Calculated properties

| Compound | Symmetry | System | Functional | Remark | E_surf [J m-2] |
|---|---|---|---|---|---|
| cesium palladium bromide (CsPdBr₃) | C2/c | (110) face, 12.7 Å thick layer | LDA (VWN) | doubtful: it includes the strain energy of another functional's geometry | 0.2 |
| (101̄0) rhombohedral CaC₆ surface | - | 5.0 Å thick layer | PET-MAD-S 1.6 (machine-learned potential) | - | 2.5 |
| Mn-Ru-Co-Sn compound MnRuCoSn | F4̄3m | (110) face, 8.6 Å thick layer | MACE-MPA-0 (machine-learned potential) | - | 1.5 |
| Au2CuSn4 | C2/m | (110) surface, 11.6 Å film | GAM | doubtful: it includes the strain energy of another functional's geometry | 0.4 |
| Sr-Ca-Zn compound Sr₅CaZn₄ | P4/mmm | (110) face, 10.9 Å thick layer | DFT (r2SCAN) | - | 0.6 |
| Fe-Co-Ni compound FeCoNi₄ | Pmm2 | (110) face, 8.0 Å thick layer | PET-OMat-S (machine-learned potential) | - | 2.1 |
| Ti3Zr2C2N3 | C2/m | (100) surface, 17.9 Å film | vdW-DF-cx | doubtful: it includes the strain energy of another functional's geometry | 4.1 |
| Co-Pt-Ni compound CoPt₃Ni₂ | C2/m | (100) face, 12.9 Å thick layer | DFT (r2SCAN) | - | 1.7 |